Formula  Symmetry  Case  Theory  Remark  Highest zone-center phonon [cm⁻¹]
AgTi  #51  -2.4% biaxial strain in the (010) plane  DFT-HSE06  without LO-TO splitting  242
ZnTlAlSe3Te  P1  -1% biaxial strain in the (001) plane  DFT-HSE06  without LO-TO splitting  358
PtMn5  #65  -  DFT-PBEsol  doubtful; without LO-TO splitting  275
VMgI4  #166  +3.6% uniaxial strain along [11-20]  rVV10  without LO-TO splitting  262
SnNiAuIn  #156  -  DFT-PBEsol  without LO-TO splitting  231
Cd2MnS3  P63mc  -  MACE-MPA-0 (machine-learned potential)  not the ground state; without LO-TO splitting  295
WLiRbO4  #82  -  DFT-PBEsol  without LO-TO splitting  945
CuY2Ge  #38  -  PET-OMAD-S (machine-learned potential)  without LO-TO splitting  204